Simulation summary

* B2 NiAl (Pm-3m), Ta on Al's site: DFT (PBEsol) (remark: not checked against measurements) elastic dipole P, with P_ij = P δ_ij (positive for expansion of the host) 7.0 eV
* zinc-blende SiC, Ta_Si, in its lowest form at each charge: DFT (r2SCAN) (remark: not checked against measurements) elastic dipole P at charge +1, Fermi level at the valence band maximum, with P_ij = P δ_ij (positive for expansion of the host) 10.5 eV
* c-Si, Y_i, in its lowest form at each charge: hybrid DFT (HSE06) elastic dipole P at charge +3, Fermi level at the valence band maximum, with P_ij = P δ_ij (positive for expansion of the host) 17.0 eV
* cubic diamond (C), Tc_C, in its lowest form at each charge: DFT (r2SCAN) elastic dipole P at charge -1, Fermi level at the valence band maximum, with P_ij = P δ_ij (positive for expansion of the host) 38.2 eV
* rock-salt TiN (Fm-3m), Rh on Ti's site: DFT (r2SCAN) (remark: not checked against measurements) elastic dipole P, with P_ij = P δ_ij (positive for expansion of the host) 3.3 eV
* B2 AlRu, Ag_Ru: RPBE (remark: not checked against measurements) elastic dipole P, with P_ij = P δ_ij (positive for expansion of the host) 4.9 eV